hexagonal La₂O₃, Cr_La defect, charge +1, spin 1, about C3v symmetry, nucleus: Cr with 4 O at 1.77 to 1.82 Å, part of the defect and with the most spin by r2SCAN on HSE06 geometries (remark: transition-metal guests' couplings missed their lab check; the orbital term is left out, and may be large; in a test radical the isotropic part was over 25% off the all-electron value) -> b(⁵³Cr) (hyperfine convention A∥ = a_iso + 2b) -10.8 MHz